DFT results

compound & case & theory & net Hirshfeld charge on the B atom [e] & Hirshfeld charge on the CH₃ ligand [e] & net charge on the t-BuO group from Hirshfeld population analysis [e] \\
\hline
gaseous BMe(OtBu)⁻ & singlet, anion of: (tert-butoxo)(methyl)boron & ωB97X-D3(BJ) & -0.30 & -0.30 & -0.40 \\